First-principles data

With r2SCAN+rVV10, we obtain for Ba2S2Te2Zr (I4/mmm, no. 139) an electron band mass of 0.31 m_0.

Calculations on SmCrS3 (Pnma) with DFT-r2SCAN yield an electron band mass of 0.52 m_0.

With r2SCAN+rVV10, we obtain for BaK2PaTe4 (P2/m, no. 10) an electron band mass of 14.00 m_0.

Calculations on F6Fr2KLa (Fm-3m, no. 225) with DFT-r2SCAN yield an electron band mass of 0.44 m_0.